B2GP-PLYP-D3(BJ)//ωB97X-D3(BJ) predicts that the loss of F⁻ from RuF2(CO)2 on gas-phase electron attachment to leave neutral RuF(CO)2 (remark: not checked against measurements; a ground state's spin is unsure) has a thermochemical threshold at 0 K of -0.18 eV.